Simulation summary

Compound  Space group  System  Theory  Remark  Result
tetragonal HfTaFe2Ga10  I4/mmm, #139  -  PET-OMat-S (machine-learned potential)  -  heat of formation -0.21 eV atom⁻¹
rhombohedral Cd3HgZnS5  R3m, #160  (11-20) surface plane, 8.1 Å film  HSE06 hybrid DFT  -  calculated direct band gap 2.411 eV
monoclinic Zr4AsSeS4  Cm, #8  -  TM  -  calculated energy band gap 0.00 eV
Nb6IrSn  Pm-3  Ga substituting for Sn, 1 in 4  r2SCAN meta-GGA  -  lattice parameter a 5.202 Å; average of the 12 shortest interatomic distances from the doping site 2.878 Å; change in cell volume per atom -0.991 %
LaIrCoP2  I-4m2  -  HSE06 hybrid DFT  -  DOS within ~0.4 eV of EF 0.327 states/eV per atom; modulus of rigidity (Hill average) 46.29 GPa; Hill Young's modulus EH 125.0 GPa; second-order elastic constant C11 266.2 GPa; second-order elastic constant C12 128.4 GPa; second-order elastic constant C13 87.64 GPa
rhombohedral Ni3S2  R32, #155  (0001) surface plane, 9.3 Å film  WC  -  DOS within ~0.2 eV of EF 0.895 states/eV per atom
orthorhombic Cd2HgTe3  Cmc21, #36  (110) surface plane, 13.8 Å film  r²SCAN+rVV10  -  specific surface energy 0.28 J m-2
CsKMg2Sb2  P4mm  neutral Cs vacancy, 24-atom cell, from the pure elements  LAK  doubtful: it includes the strain energy of another functional's geometry  formation enthalpy 1.89 eV
BaZn2Al  R-3m  (11-20) surface, 6.6 Å film  HSE06 hybrid DFT  -  calculated energy band gap 0.00 eV
rhombohedral Na2Sc2Ti3SnO12  R3, #146  -  MACE-MPA-0 (machine-learned potential)  -  incompressibility 125 GPa
NbSn3S8  -  Ta substituting for Nb in a sheet, 1 in 4  HSE12  -  calculated width of the largest electronic gap close to EF 0.691 eV
cubic NiSbS  P213, #198  (001) surface plane, 8.8 Å film  DFT-LDA  doubtful: it includes the strain energy of another functional's geometry  specific surface energy 0.76 J m-2
Fe3Al  Fm-3m  Cd substituting for Fe (next to 8 Fe), 1 in 24  DFT (PBEsol)  doubtful  net spin magnetic moment per cell 43.9 μ_B
hexagonal Mg2ZnBN3  P63/mmc, #194  arsenic on the nitrogen site (5-fold site), 4.17% As  r2SCAN meta-GGA  -  lattice parameter a 3.486 Å; cell length c 16.72 Å; average of the 5 shortest interatomic distances from the doping site 2.344 Å; change in cell volume per atom 3.948 %
tetragonal Zr2Pd2InSb  I-42d, #122  -  HSE06 hybrid DFT  -  lattice parameter a 6.330 Å; cell length c 12.72 Å; ρ 8.234 g/cm^3; average nearest-neighbor distance ⟨dNN⟩ 2.735 Å; avg. distance from Sb to its 4 NNs 2.718 Å
tetragonal CsRbSr2Sb2  P4mm, #99  -  HSE06 hybrid DFT  -  effective mass of electrons 0.23 m_e